DFT results

Crystal & Space group & Case & Functional & Remark & Result \\
\hline
amorphous In-Ga oxide (In:Ga = 2:1) & - & O atom (bonded to 2 In and 1 Ga; 3.90 Å from the defect) at an O vacancy (charge +2; the missing O was bonded to 4 In; nearest metals In at 2.2 Å, In at 2.4 Å, In at 2.6 Å, In at 2.7 Å and In at 3.5 Å) & r2SCAN & such values missed their lab check; a learned potential made the glass; the sign means little, as η is near 1 & quadrupole coupling C_Q of ¹⁷O 4.01 MHz; field-gradient asymmetry η 0.93 \\
reaction Cu(Me-amd)* + H* → Cu* + HMe-amd* on Al/Cu-terminated η2-CuAl(001) (axes b < c < a) & - & HMe-amd: N,N'-dimethylacetamidine, Me-amd: N,N'-dimethylacetamidinate & optB88-vdW//rev-vdW-DF2 & the same calculation in rev-vdW-DF2 missed its lab check; the saddle is only one stage's, and another may be higher; DFT didn't follow the whole path & activation barrier from the separately adsorbed reactants 1.46 eV \\
corundum (aluminum oxide) & - & Ge-Zr pair ($\mathrm{Ge_{Al}}$–$\mathrm{Zr_{Al}}$), in its lowest form at each charge & r2SCAN & not checked against measurements & relaxation volume (charge -1, Fermi level at the valence band top) 24.0 Å³; relaxation volume (charge -1, Fermi level at the conduction band bottom) 16.1 Å³ \\
ligand redistribution Sc(C$_2$H$_5$)Cl$_2$(g) + Zn(C$_2$H$_5$)$_2$(g) → Sc(C$_2$H$_5$)$_2$Cl(g) + Zn(C$_2$H$_5$)Cl(g) & - & - & PBE0-D3(BJ)//ωB97X-D3(BJ) & not checked against measurements & reaction enthalpy at 298 K 60.8 kJ/mol \\
iridium & No. 225 & random distribution of Ge on the Ir sublattice, 12.0 per 100 lattice sites & PBEsol & - & root-mean-square displacement of the atoms from their lattice sites 0.08 Å; largest principal strain against the perfect crystal at equal volume (in any cell, uncertain by up to 2 points) 0.4 % \\
orthorhombic antimony triselenide & No. 62 & Ti atom occupying a Sb lattice site ($\mathrm{Ti_{Sb}}$), on the 4c site with 5 Se neighbours at a mean 2.84 Å & DD-RSH-CAM & a lower state may be missing; less sure for a partly filled d or f shell; this method missed its lab check & transition level above valence band (+1/0) 0.63 eV; transition level below conduction band (+1/0) 0.74 eV \\
amorphous InGaZnO4 of low density (4.75 g/cm³) & - & O atom (bonded to 1 In, 1 Ga and 1 Zn; 2.84 Å from the defect) at an O vacancy (charge +2; the missing O was bonded to 2 Ga and 2 Zn; nearest metals Ga at 1.7 Å, Zn at 2.1 Å, Ga at 2.5 Å, Zn at 2.7 Å and Ga at 3.1 Å) & r2SCAN & such values missed their lab check; a learned potential made the glass; includes a lasting rearrangement of the glass & quadrupole coupling C_Q of ¹⁷O 3.98 MHz; field-gradient asymmetry η 0.78 \\
rutile tin dioxide & No. 136 & Gd atom occupying a Sn lattice site ($\mathrm{Gd_{Sn}}$) & DD-RSH-CAM & - & displacement of the Gd atom from the lattice site (charge +1) 0.40 Å \\
bixbyite yttria & - & N-vacancy pair ($\mathrm{N_{O}}$–$\mathrm{Va_{Y}}$), charge +1, spin 1/2, on the Y site with 6 O at a mean 2.28 Å, about C1 symmetry, nucleus: Y with 6 O at 2.21 to 2.43 Å and 1 N at 2.87 Å, 2.87 Å from the atom with the most spin & HSE06 & the isotropic part lacks core polarization & isotropic ⁸⁹Y hyperfine coupling a 3.99 MHz; axial ⁸⁹Y hyperfine coupling b (A∥ = a + 2b) -0.43 MHz \\
Ti(C$_6$H$_6$)* dissociation to Ti* + C$_6$H$_6$* over N/Ti-terminated TiN(100) & - & - & rev-vdW-DF2 & this method missed its lab check & activation barrier from the adsorbed reactant 1.85 eV \\
β-Si$_3$N$_4$(0001) at a coverage of 6.0 F nm⁻² plus 6.0 NH nm⁻² & - & ligand transfer F* + AlCl(CH3)2 → Cl* + AlF(CH3)2, which hands Cl to a top Si atom (originally bonded to 3 N and 1 F), 1.50 nm² cell & ωB97M-V//r²SCAN+rVV10 & not checked against measurements & adsorption energy before reaction (negative if bound) -0.92 eV; reaction energy (from the separated reactants to the separated products) 0.39 eV \\
bare monoclinic HfO2(001) & - & surface Hf atom (bonded to 6 O; 0.9 Å below the adsorbate-free surface's top heavy atom) beside intact adsorbed Ru(EtCp)2, coverage 0.95 per nm² & HSE06 ΔSCF on r²SCAN+rVV10 geometries & its lab check passed, but had no case like this; the surface is metastable, as it has a lower form; partly dissociated, with a bond stretched by over 18%; a bond of the surface opens; less sure, as electrons probably drifted into a level that the hole pulls down; less sure for a transition metal in a compound & core-level Hf 4f7/2 binding-energy shift (relative to the substrate's own line) -0.09 eV \\
periclase (magnesium oxide) & - & B-N pair ($\mathrm{B_{Mg}}$–$\mathrm{N_{O}}$), charge 0, Cs symmetry, atom: the defect's N, with 1 B, 5 Mg and 2 O as neighbours & r2SCAN & - & single-atom (Einstein) wavenumber (stiffest axis, with all other atoms held) 882 cm-1; single-atom (Einstein) wavenumber (middle axis, with all other atoms held) 590 cm-1; single-atom (Einstein) wavenumber (softest axis, with all other atoms held) 523 cm-1 \\
amorphous multicomponent oxide with In, Ga and Zn cations in a mole ratio of 2:3:1 & - & O atom (bonded to 2 In and 1 Ga; 3.69 Å from the defect) at interstitial H (charge +1; as a hydroxyl; nearest metals Ga at 2.3 Å, Ga at 2.6 Å, In at 2.6 Å, In at 3.0 Å and Ga at 3.0 Å) & HSE06 on r²SCAN geometries & such values missed their lab check; a learned potential made the glass & quadrupole coupling C_Q of ¹⁷O 5.67 MHz \\
hafnium diboride & No. 191 & migration of the Rh interstitial & PBEsol on r²SCAN geometries & not checked against measurements & migration barrier (within the (001) plane) 2.82 eV; upper bound on the migration barrier (in all three dimensions) 3.53 eV; energy of the true interstitial above the lowest form, where it takes a host atom's site 2.53 eV; migration barrier as a true interstitial, never resting on a host atom's site 0.30 eV \\
short-circuited VN(111)/Zn$_{0.67}$Mg$_{0.33}$O(0001)/VN(111) capacitor with a wurtzite film and N-terminated electrodes & - & 8 cation planes thick, ordered alloy with zigzag chains of the rarer cation, rock-salt VN strained to fit the film, abrupt single-domain model & PBEsol with a finer k-mesh on r²SCAN+rVV10 geometries & the same calculation in HSE06 missed its lab check; an electrode reconstructed; a band edge may be pinned at the Fermi level & electron barrier (interface that the polarization points away from) 0.05 eV; electron barrier (interface that the polarization points toward) 0.44 eV; hole barrier (interface that the polarization points away from) 1.57 eV; hole barrier (interface that the polarization points toward) 1.18 eV \\